First-principles data

crystal & space group & functional & remark & ΔE_mix vs. R-3m InGeTe and R-3m InPbTe [meV atom⁻¹] \\
\hline
PbIn2GeTe2 & Cm & vdW-DF3-opt1 & doubtful: it includes the strain energy of another functional's geometry & -0.536 \\